Computed values

Crystal & Symmetry & Theory & DOS at E$_{F}$ [per eV per atom] \\
\hline
Ni7 Ti6 Zn16 & No. 225 & r²SCAN & 0.59 \\
Au2 Ba1 Bi1 Sn1 & No. 119 & r2SCAN+rVV10 & 0.36 \\
Fe2 Ir1 Ni9 & No. 123 & r²SCAN & 0.87 \\
Al3 Pd2 Zn1 Zr3 & No. 189 & r²SCAN & 0.58 \\
Cu5Zn2Si & I4/mmm & r²SCAN & 0.25 \\
Ba3 O9 Ta1 Ti2 & No. 164 & r2SCAN+U & 0.14 \\
Ge2AsTe4 & C2/m & r2SCAN+rVV10 & 0.32 \\
Fe1 Pt2 W1 & No. 47 & r²SCAN & 0.54 \\
Ag4 Al5 La2 & No. 69 & r²SCAN & 0.35 \\
Al1 P2 Ta5 & No. 140 & r²SCAN & 0.44 \\
Ag1 Ga1 Pd6 & No. 123 & r²SCAN & 0.91 \\
stannite Cu$_{2}$HgSnSe$_{4}$ & - & r²SCAN & 0.008 \\